According to r²SCAN, trigonal LiPdAlF6 [P-31c, trigonal] has a rms displacement along one axis at 298 K (Li) of 0.115 Å, a rms displacement along one axis at 298 K (Pd) of 0.073 Å, a rms displacement along one axis at 298 K (Al) of 0.075 Å and a rms displacement along one axis at 298 K (F) of 0.097 Å. At the r²SCAN+rVV10 level, monoclinic NiS6F2 [C2/m, monoclinic] shows a rms displacement along one axis at 298 K (Ni) of 0.128 Å, a rms displacement along one axis at 298 K (S) of 0.132 Å and a rms displacement along one axis at 298 K (F) of 0.187 Å. According to r²SCAN+rVV10, sulvanite Cu3NbTe4 [P-43m, cubic] has a rms displacement along one axis at 298 K (Cu) of 0.115 Å, a rms displacement along one axis at 298 K (Nb) of 0.083 Å and a rms displacement along one axis at 298 K (Te) of 0.101 Å. According to r²SCAN, CaGa2S4 [Cccm] has a rms displacement along one axis at 298 K (Ca) of 0.121 Å, a rms displacement along one axis at 298 K (Ga) of 0.097 Å and a rms displacement along one axis at 298 K (S) of 0.100 Å. According to r²SCAN, Mg4P6N12Te [I-43m] has a rms displacement along one axis at 298 K (Mg) of 0.081 Å, a rms displacement along one axis at 298 K (P) of 0.054 Å, a rms displacement along one axis at 298 K (N) of 0.070 Å and a rms displacement along one axis at 298 K (Te) of 0.088 Å. At the r²SCAN level, monoclinic Sr5Si2N6 [C2/c, monoclinic] shows a rms displacement along one axis at 298 K (Sr) of 0.097 Å, a rms displacement along one axis at 298 K (Si) of 0.070 Å and a rms displacement along one axis at 298 K (N) of 0.091 Å. At the r²SCAN+rVV10 level, zinc-blende InAs [F-43m, cubic] shows a rms displacement along one axis at 298 K (In) of 0.110 Å and a rms displacement along one axis at 298 K (As) of 0.101 Å. At the r²SCAN level, cubic Sc6Al2O [Fm-3m, cubic] shows a rms displacement along one axis at 298 K (Sc) of 0.090 Å, a rms displacement along one axis at 298 K (Al) of 0.087 Å and a rms displacement along one axis at 298 K (O) of 0.083 Å.